Simulation summary

## MoNb2N3 (molybdenum niobium nitride) in P6_3/mmc
LDA results
formation energy: -1.22 eV/atom